Calculated properties

formula  space group  method  result
orthorhombic CaCuZn  Pmma  r2SCAN meta-GGA  formation energy -0.18 eV/atom
orthorhombic calcium scandate  Pnma  r2SCAN meta-GGA  field gradient Vzz (Ca) 0.70 ×10²¹ V/m²; field gradient's asymmetry (Ca) 1; quadrupole coupling size (Ca) 0.688 MHz; highest NQR line (Ca) 0.132 MHz
BaSr2In2Sb4  C2/m  r²SCAN+rVV10  colour CIELAB (L*) 71; colour CIELAB (a*) -2; colour CIELAB (b*) -2; colour CIELAB (C*) 3
ScCo4Al  F-43m  r2SCAN meta-GGA  absorption of a small sphere in water (400 to 700 nm) 15 μm²/μm³; absorption of a small sphere in water (700 to 1350 nm) 4.7 μm²/μm³